DFT results

With LDA on r2SCAN+rVV10 geometries, we obtain for a free-standing (101) film of 6 cation layers cut from polar orthorhombic (Pca21) HfO2 (polar axis c, 1×2 cell, with 1 × (O²⁻ added on the positive face and O²⁻ taken off on the negative face) per 73 Å² cell) (remark: not checked against measurements) a specific surface energy (mean of both faces) of 2.0 J/m^2, an energy measured from that of the bulk P21/c monoclinic structure of 805.7 meV per cation, a parent-crystal ΔE vs. bulk monoclinic (P21/c) of 48.6 meV per cation, a (E − E_bare)/N for N charge pairs placed on the film's surfaces of -1.763 eV and an E_vac at the face with positive polarisation charge referenced to E_vac at the face with negative polarisation charge of 0.24 eV.
With LAK on r2SCAN geometries, we obtain for an O atom (bonded to 3 In and 1 Ga; 3.05 Å from the defect) at an O vacancy holding one H (charge +1; as H on metal; the missing O was bonded to 3 In; nearest metals In at 2.0 Å, In at 2.2 Å, In at 2.2 Å, Ga at 3.0 Å and Zn at 3.1 Å) in amorphous In-Ga-Zn-O (In:Ga:Zn = 4:2:3) (remark: such values missed their lab check; a learned potential made the glass) a ¹⁷O quadrupolar coupling constant C_Q of 2.60 MHz.
Calculations on the reaction Si-H* + Si2Cl6 → Si-Si(SiCl3)Cl2* + HCl (ligand exchange on a hydrogen-ended surface; SiCl3 = trichlorosilyl) on Si(100)-(2×1):H, one H per surface dimer atom (cell cross-section 1.18 nm² parallel to the surface) with r2SCAN+rVV10 yield a d(H–Cl) at the TS (bond formed) of 1.87 angstrom, a R(Si-Si) in the transition-state geometry, new bond of 2.73 angstrom, a transition-state interatomic distance of the Si–H bond broken in the reaction of 1.74 angstrom, a transition-state interatomic distance of the Si–Cl bond broken in the reaction of 2.92 angstrom and a minimum possible magnitude of the imaginary frequency at the saddle point of 536 cm^-1.
Calculations on Re single atom on pristine GaS monolayer, free-standing with RPBE on r2SCAN+rVV10 geometries (remark: not checked against measurements; may not be converged; a trap on the path costs more to leave; the highest hop lies on one face, not in the crossing) yield a penetration barrier through the sheet from the landing site of 0.14 eV.
With ωB97M-V/SMD//B3LYP-D4, we obtain for the aqueous cleavage of the Si-H bond of Si(GeH3)3-H (a cluster model of SiGe) by HF (3 further explicit waters, etchant at 1 mol/L, associative path) (remark: this method missed its lab check) a relative Gibbs energy of the pre-reactive complex (25 °C, separated reactants as zero) of 28.4 kJ mol⁻¹, a ΔG(separated reactants → intermediate adduct) at 25 °C of 85.4 kJ mol⁻¹, a ΔG(TS2, Si–H cleavage + H transfer) vs. separated reactants at 25 °C of 87.1 kJ mol⁻¹ and a relative free energy of the product complex (PC) at 25 °C, with the sum of the isolated reactants set to zero of -30.1 kJ mol⁻¹.
With HSE06 + Boltzmann transport with a constant relaxation time, we obtain for LaGaBi2 (P6/mmm) (r2SCAN structure) (remark: the same calculation in r2SCAN missed its lab check on Hall coefficients for a constant mean free path; without dispersion, so weakly bound layers or chains may lie too far apart; a component's sign depends on the scattering that is assumed; so anisotropic that a polycrystal's value can lie far from the mean) a weak-field ordinary Hall coefficient at 295 K with the magnetic field along the a axis of -6.72 ×10⁻¹⁰ m³/C, an ordinary Hall coefficient R_0 in the low-field limit (T = 295 K, H ∥ c, negative for electrons) of 21.9 ×10⁻¹⁰ m³/C and a direction-averaged initial slope dρ_H/dB of the ordinary Hall resistivity at 295 K (negative if electron-like) of 2.82 ×10⁻¹⁰ m³/C.
Calculations on interstitial O in wurtzite ZnO (P63mc) (charge 0, C1 but nearly Cs symmetry) with PBEsol at r2SCAN's lattice yield a length of the defect's O-O bond of 1.460 angstrom.
Calculations on gaseous Ti(MeCp)H3 with PBE0-D3(BJ) yield a magnitude of the dipole moment of 2.26 D, a highest occupied molecular orbital eigenvalue, ε_HOMO of -7.53 eV, a calculated E_gap (HOMO-LUMO) of 5.64 eV, a zero point energy of 342.7 kJ mol⁻¹, an absolute entropy at 298 K (standard state) of 366 J/(mol K) and a harmonic wavenumber of the strongest infrared band of 1682 cm^-1.
With ωB97M-V/C-PCM//B3LYP-D4, we obtain for the B-O bond-breaking step in the etching of borosilicate glass by aqueous HF + H3O⁺ (cluster model BF2-OSi(OH)3) (3 extra explicit H2O, [preassociated etchant] = 1 M, associative mechanism) (remark: this method missed its lab check; no saddle was found, so a constrained structure stands in for it) a ΔG‡ for B-O bond cleavage via TS3 measured from the separated reactants at 25 °C of 40.6 kJ mol⁻¹.
Calculations on Nb on Zr's site next to interstitial H in monoclinic ZrO2 (P21/c) (charge 0, C1 symmetry, local vibrational mode: the 3rd highest of 3) with r2SCAN yield a KE(defect H)/KE(mode) of 0.91.
Calculations on the etch step *Ga + *OH + HCl(g) → *Ga-Cl + H2O(g) (HCl turning OH into H2O) on GaN(10-10) with each topmost Ga capped by one OH and each topmost N by one H (computational cell spanning 0.99 nm² in the surface plane) with r2SCAN+rVV10 yield a calculated energy gap E_g of the thin slab with its surface states prior to the reaction of 2.88 eV and a calculated electronic gap of the thin product slab (surface states included, no gas-phase products present) of 2.89 eV.
Calculations on a 6-atom Mo cluster on TiN(111), with a full layer of NH in the places of the next N (unreacted with the surface) with r2SCAN+rVV10 (remark: this method missed its lab check; rests on an intact structure that is metastable against reacting with the surface; an idealized termination) yield an energy of the heaped or upright form less the flat-lying form of -4.19 eV.
With ωB97X-D3(BJ), we obtain for the gas-phase abstraction Co(tmeda)Cl2 + H → Co(CH3N(CH2)CH2CH2N(CH3)CH3)Cl2 + H2 (tmeda: tetramethylethylenediamine) (remark: spin-contaminated) a ΔS‡ for the triplet channel referenced to the isolated reactants (T = 298 K, p = 1 bar) of -115.8 J/(mol K) and a zero-point energy contribution to the activation enthalpy relative to the separated reactants on the triplet pathway of 8.4 kJ mol⁻¹.
Calculations on the etch step *Al + *OH + HF(g) → *Al-F + H2O(g) (HF turning OH into H2O) on hydroxylated (0001) surface of α-Al2O3 with a bridging OH density of 15.3 nm⁻² (simulation cell with a 1.37 nm² cross-section parallel to the surface) with rev-vdW-DF2//r2SCAN+rVV10 (remark: not checked against measurements) yield an adsorption energy before reaction (negative if bound) of -0.90 eV, an E_rxn, isolated reactants to isolated products of -0.64 eV, a reaction energy from the separated reactants to the separated products, at the best site found of -0.70 eV, an energy change from the separated reactants to the products as adsorbed, desorption not included of -1.17 eV and an energy to desorb the gaseous product of 0.53 eV.
Calculations on Si2* → 2 Si* on Ir(111) with rev-vdW-DF2 (remark: an earlier saddle may be higher; a reactant or product has no intact minimum) yield a d_TS(Si–Si) of the breaking bond of 3.55 angstrom, a TS imaginary mode frequency with a frozen slab (absolute value) of 109 cm^-1 and a q_Bader(ads) at the TS of 1.87 e.
Calculations on gaseous AlMe3(NMe3) (name: trimethyl(trimethylamine)aluminium) with ωB97M-V//ωB97X-D3(BJ) (remark: not checked against measurements) yield a first vertical ionization energy of 8.85 eV and an adiabatic ionization energy of 7.83 eV.
Calculations on Te-site P at the (111) ISF in CdTe (cadmium telluride) (F-43m, #216) (q = -1) with HSE06 on r2SCAN geometries (remark: not checked against measurements) yield a dopant segregation energy at the site closest to the fault plane, taken from the side of the polar fault with the lower dopant energy, negative values meaning segregation is favored of 0.025 eV and a minimum segregation energy over sites near the planar fault, for the side of the polar fault on which the defect has the lower energy, negative if bound to the fault of 0.008 eV.
With r2SCAN+rVV10, we obtain for an isolated Kr atom on a free-standing pristine graphene sheet (physisorbed configuration) a vertical distance from the central plane of the sheet of 3.47 angstrom, a partial charge on Kr (Bader) of 0.00 e, a shortest distance between the guest Kr and the C atoms of the sheet of 3.63 angstrom, a largest atomic shift in the 2D host lattice of 0.03 angstrom and a total magnetization of 0.00 μB.
Calculations on hydrogen interstitial close to the amorphous HfO2/amorphous InGa3Zn2O8 interface (1.4 Å from interface 1 in a-InGa3Zn2O8, bonded to 1 O for q = +1 and to 1 In + 1 Zn for q = -1) with r2SCAN (remark: one site in one model; one charge is only metastable; includes a wider rearrangement of the stack; the same calculation in HSE06 missed its lab check) yield a thermodynamic charge-state transition energy (+1/-1) measured from the valence band top of amorphous InGa3Zn2O8 of 2.81 eV.
With transition-state theory on rev-vdW-DF2//r2SCAN+rVV10 (no better than guessing on published processes), we obtain for the initial uptake of diethylzinc after the inhibitor (dimethylamino)trimethylsilane (100 Pa; a layer with a one-molecule gap in each cell wherever it stays) on bare molybdenum(110) versus amorphous SiO2, OH coverage 4.1 nm⁻² (precursor supplied at 10 Pa) (remark: this method missed its lab check on sticking probabilities; first steps on ideal surfaces, not a film's selectivity; one patch of a glass that a learned potential made; the slab has a lower form; this approach missed its lab check on selectivity; uptake on Mo(110) may be too high; uptake on SiO2 may be too high) a log10 of the uptake selectivity for Mo(110) over SiO2 (ratio of rates) at 150 °C of 8.8 and a log10 of the uptake selectivity for Mo(110) over SiO2 (ratio of rates) at 250 °C of 8.0.
Calculations on the reaction [C6H13S]* + Mo(CO)6 → [C6H13S]Mo(CO)5* + CO at a full inhibitor layer of hexanethiol (bound by HexSH → C6H13S* + ½ H2; 6.1 per nm²) on bare W(110) slab (surface cell area 1.48 nm², p = 10 Pa) with transition-state theory on r2SCAN+rVV10 (remark: not checked against measurements; a higher saddle may lie on the way; from a constrained structure, not a true saddle; the top may be a constrained point on the way into the layer; with estimated vibrations) yield an Arrhenius activation energy at 250 °C, relative to the adsorbed state of 2.03 eV, a log10 of the frequency factor for reaction of the adsorbed molecule in s⁻¹ at 250 °C of 10.0, a decadic logarithm of the rate coefficient in s⁻¹ for reaction out of the adsorbed state at 250 °C of -9.6, a log10 of the back-reaction rate constant in s⁻¹ at 250 °C of 7.8 and a log10 of the reactive sticking coefficient at 250 °C of -24.4.
With HSE06, we obtain for a rhenium substitutional on tin in rutile SnO₂ (P4₂/mnm) a r_min(Re–O), charge state q = 0 of 2.03 angstrom and an off-center distance of the Re dopant, charge state 0 of 0.00 angstrom.
Calculations on the short-circuited WN/wz-GaN/WN heterostructure (N-terminated electrodes, all layers (0001)-oriented) (8-cation-plane slab, WN in the NiAs structure epitaxially strained to the slab, atomically abrupt contacts, no domain walls) with HSE06 band edges on the r2SCAN+rVV10 line-up (remark: this method missed its lab check; an electrode reconstructed; in GaN, electron barriers came out too high and hole barriers too low) yield an electron barrier Φ_e at the interface with negative bound polarization charge of 1.95 eV, an electron barrier Φ_e at the interface with positive bound polarization charge of 2.03 eV, a Schottky barrier for holes Φ_Bp (P away from the contact) of 1.32 eV and a hole barrier Φ_h at the interface with positive bound polarization charge of 1.24 eV.
With r2SCAN, we obtain for O_i in amorphous InGaZnO4 with a low mass density of 4.75 g/cm³ (charge -1, with O bonded to Ga at 1.94 Å, In at 2.25 Å, In at 2.26 Å, Zn at 2.47 Å) (remark: a learned potential made the glass) a q_Bader of that O of -1.01 e.
With LAK on r2SCAN geometries, we obtain for an O atom (of a hydroxyl; neighbours Zn at 2.06 Å (which has 4 O), In at 2.23 Å (6 O), In at 2.31 Å (6 O); H at 0.980 Å; 0.98 Å from the defect) at interstitial H (charge +1; as a hydroxyl; nearest metals In at 2.6 Å, Zn at 2.6 Å, In at 2.7 Å, In at 3.1 Å and In at 3.2 Å) in amorphous ternary oxide containing indium and zinc in a mole ratio of 2 to 1 (remark: such values missed their lab check; a learned potential made the glass; includes a lasting rearrangement of the glass) a ¹⁷O quadrupolar coupling constant C_Q of -5.85 MHz and a quadrupolar asymmetry of 0.12.
With rev-vdW-DF2, we obtain for MoOCl2* dissociation to MoOCl* + Cl* at the (111) surface of molybdenum a r(Mo···Cl) of the scissile bond in the transition structure of 2.92 angstrom, a TS imaginary mode frequency with a frozen slab (absolute value) of 72 cm^-1, a q_Bader(ads) at the TS of -1.45 e and a zero-point energy contribution to the forward activation barrier of -0.02 eV.
Calculations on an Li atom inserted into amorphous Ta3N5 (net charge +1, Fermi energy at midgap, cell average over ground-state sites) with DD-PBE0 on r2SCAN geometries (remark: not checked against measurements; a learned potential made the glass) yield a dissolution energy with respect to a free Li atom of -4.33 eV.
Calculations on CsCl-type IrAl(110) with one adsorbed H atom per cell (101 Å² surface cell) with PBEsol + Boltzmann transport (remark: the same calculation in r2SCAN missed its lab check on pure metals; a wider cell would probably scatter more) yield a 1 − p, with p the Fuchs specularity parameter (0 for specular reflection) of 0.299, a one surface's contribution to (ρ − ρ_0)d in a thick film, averaged over all current directions of 12.20 μΩ cm nm, a surface-scattering contribution to the resistivity–thickness product per surface, thick-film limit, current along [001] of 6.13 μΩ cm nm, a surface-scattering contribution to the resistivity–thickness product per surface, thick-film limit, current along [1-10] of 18.08 μΩ cm nm, a non-specular (diffuse) scattering cross section per defect of 6.7 Å² and an increase in ρt over the clean surface, normalized to 1 defect per nm² of 2.74 μΩ cm nm.
With PBEsol on r2SCAN geometries, we obtain for an K atom inserted into amorphous Ta2N (starting positions at the largest voids, after relaxation, mean over sites) (remark: the same calculation in r2SCAN missed its lab check; a learned potential made the glass; single hops understate the barrier to diffusion) a lowest single-hop migration barrier of 2.75 eV and a saddle-point solution energy of the lowest-barrier hop vs. bulk K of 6.02 eV.
With PBE0-D3(BJ)/SMD//B3LYP-D4, we obtain for the aqueous cleavage of the Si-O bond of Si(OH)2F-OSi(OH)3 (a cluster model of SiO2) by water (helped by NH4⁺) (3 added explicit waters, c(etchant) = 1 mol/L, along the associative path) (remark: this method missed its lab check; in ωB97M-V/SMD it lies below a neighboring minimum, so is no barrier from that side) a Gibbs free energy of the fourth transition state (Si-O bond cleavage) relative to the separated reactants at 25 °C of 52.0 kJ mol⁻¹.
Calculations on the etch step (*O)SiF3 + CF4(g) → *OCF3 + SiF4(g) (CF4 breaking the last Si-O back bond; once the site has reacted with 2 HF) on α-cristobalite SiO2(101) with a surface F concentration of 4.9 × 10¹⁴ atoms/cm² (computational cell spanning 1.63 nm² in the surface plane) with HSE06-D3(BJ)//r2SCAN+rVV10 with a ωB97M-V cluster correction (remark: not checked against measurements) yield a reactant adsorption energy (negative if bound) of -0.11 eV, an E(separated products) − E(separated reactants) of 0.03 eV, an energy of reaction from infinitely separated reactants to surface-bound products prior to desorption of -0.18 eV and an E_des of the gaseous product of 0.21 eV.
Calculations on O-site N in amorphous In-Ga mixed oxide ([In]:[Ga] = 1:5) (O site, d(Ga–O) = 1.83, 1.85 Å and d(In–O) = 2.13 Å in the defect-free cell) with HISS (remark: a learned potential made the glass; not checked against measurements, and a related check on crystals missed; one site in one model) yield a trap depth E_c − E_t (-/+) of 1.93 eV and a trap level E_t − E_v (-/+) of 2.34 eV.